formula; symmetry; system; theory; remark; result; experimental value
GaIn5As2Sb4; C2; +4.5% isotropic strain within the (001) plane; PET-OMAD-S (machine-learned potential); -; frequency of the lowest Γ-point optical mode (negative values denote imaginary frequencies) 39.83 cm⁻¹; -
3R-NbSe2; -; -; rVV10; -; frequency of the lowest Γ-point optical mode (negative values denote imaginary frequencies) 123.2 cm⁻¹; -
LaIrAs; I41md; -; r2SCAN meta-GGA; -; frequency of the lowest Γ-point optical mode (negative values denote imaginary frequencies) 61.10 cm⁻¹; -
PtSeTe; C2/m; +0.75% shear, axes [010] and [001]; r2SCAN+D3(BJ); -; frequency of the lowest Γ-point optical mode (negative values denote imaginary frequencies) 76.34 cm⁻¹; -
Pd5Mn; P-62m; -; SevenNet-0 (machine-learned potential); not the ground state; frequency of the lowest Γ-point optical mode (negative values denote imaginary frequencies) 70.26 cm⁻¹; -
CuMn2Ge; P4/mmm; -; GGA-PBEsol; -; frequency of the lowest Γ-point optical mode (negative values denote imaginary frequencies) 169.3 cm⁻¹; -
NbMo2TiC2; Pm; -; GGA-PBEsol; -; "frequency of the lowest Γ-point optical mode (negative values denote imaginary frequencies) 169.5 cm⁻¹; λ 0.326; average distance an electron travels between collisions at room temperature 7.549 nm"; -
Ba2InO3Br; P4/nmm; +1% biaxial strain in the (001) plane; GGA-PBEsol; -; "frequency of the lowest Γ-point optical mode (negative values denote imaginary frequencies) 36.73 cm⁻¹; direction-averaged optical dielectric constant 4.471; isotropically averaged refractive index n(λ → ∞) 2.115"; -
TlAg2PO4; I-42m; -; AM05; -; frequency of the lowest Γ-point optical mode (negative values denote imaginary frequencies) -29.57 cm⁻¹; -
Ga2Sc; Cmcm; -; GGA-PBEsol; -; frequency of the lowest Γ-point optical mode (negative values denote imaginary frequencies) 59.12 cm⁻¹; -
TiCdSO6; P312; -; PET-OMAD-S+D3(BJ) (machine-learned potential); -; frequency of the lowest Γ-point optical mode (negative values denote imaginary frequencies) 71.36 cm⁻¹; -
CdPd2Pt; P4/mmm; -; GGA-PBEsol; -; frequency of the lowest Γ-point optical mode (negative values denote imaginary frequencies) 119.3 cm⁻¹; -
Al3InS4; P6_3mc; -; HSE06+D3(BJ); -; frequency of the lowest Γ-point optical mode (negative values denote imaginary frequencies) 17.58 cm⁻¹; -
Sn2HgMgP4; I-4; -0.8% [001] uniaxial strain; MACE-MPA-0 (machine-learned potential); -; frequency of the lowest Γ-point optical mode (negative values denote imaginary frequencies) 43.37 cm⁻¹; -
MgHg3S4; P3m1; -; r2SCAN meta-GGA; -; frequency of the lowest Γ-point optical mode (negative values denote imaginary frequencies) 20.52 cm⁻¹; -
NiV4; C2/m; -1.5% isotropic strain within the (001) plane; PET-OMat-S (machine-learned potential); -; frequency of the lowest Γ-point optical mode (negative values denote imaginary frequencies) 133.2 cm⁻¹; -
TiSe; P6_3/mmc; -0.5% [0001] uniaxial strain; HSE06 hybrid DFT; -; frequency of the lowest Γ-point optical mode (negative values denote imaginary frequencies) 178.3 cm⁻¹; -
Ni2Sc2Ge; Immm; +1% isotropic strain within the (010) plane; PET-OMAD-S (machine-learned potential); -; frequency of the lowest Γ-point optical mode (negative values denote imaginary frequencies) 99.68 cm⁻¹; -
Ca2SrAs2; P-3m1; -; DFT-LDA; -; frequency of the lowest Γ-point optical mode (negative values denote imaginary frequencies) 99.15 cm⁻¹; -
Cd3Hg2S2Te3; R3m; -; PET-OMat-S (machine-learned potential); -; frequency of the lowest Γ-point optical mode (negative values denote imaginary frequencies) 15.75 cm⁻¹; -
C-type Lu2Si2O7; -; +1.5% isotropic strain within the (100) plane; GGA-PBEsol; -; "frequency of the lowest Γ-point optical mode (negative values denote imaginary frequencies) 90.26 cm⁻¹; direction-averaged optical dielectric constant 3.314; isotropically averaged refractive index n(λ → ∞) 1.821"; Lu2Si2O7 (C2/m): refractive index = 1.74 (Ce-doped)
HfSnSi2O8; C2/m; -; r2SCAN meta-GGA; -; "frequency of the lowest Γ-point optical mode (negative values denote imaginary frequencies) 96.12 cm⁻¹; mean κ_lat (T = 300 K) 12.48 W/mK; average κ_L at room temperature (isotopically pure) 12.63 W/mK"; -
SbSO; I4/mmm; -; r2SCAN meta-GGA; -; frequency of the lowest Γ-point optical mode (negative values denote imaginary frequencies) -109.0 cm⁻¹; -
BaSr3O4; Pm-3m; -; GGA-PBEsol; -; "frequency of the lowest Γ-point optical mode (negative values denote imaginary frequencies) 77.76 cm⁻¹; mean κ_lat (T = 300 K) 3.518 W/mK; average κ_L at room temperature (isotopically pure) 3.522 W/mK"; -